Computed values

a-Co0.68P0.21B0.11 | r²SCAN (remark: a learned potential made the glass) | gravimetric density: 7.684 g/cm³ | ⟨CN⟩: 11.4 | average nearest-neighbor bond length: 2.408 Å | ΔE_form: -0.145 eV atom⁻¹
amorphous Zn58In17Sn13Ge12 oxide | r²SCAN+rVV10 (remark: a learned potential made the glass) | gravimetric density: 5.775 g/cm³ | E: 91.5 GPa | average coordination number of the cations: 4.68 | average nearest-neighbor bond length: 2.012 Å | ΔE_form: -1.66 eV atom⁻¹
amorphous Si75Zr25 oxynitride with 56% N | r²SCAN+rVV10 (remark: a learned potential made the glass) | gravimetric density: 3.528 g/cm³ | E: 150 GPa | average coordination number of the cations: 4.43 | average nearest-neighbor bond length: 1.851 Å | ΔE_form: -1.99 eV atom⁻¹
melt-quenched amorphous Zr0.5Ta0.31N0.1Ti0.09 | r²SCAN (remark: a learned potential made the glass) | gravimetric density: 9.160 g/cm³ | ⟨CN⟩: 11.9 | average nearest-neighbor bond length: 3.025 Å | ΔE_form: -0.183 eV atom⁻¹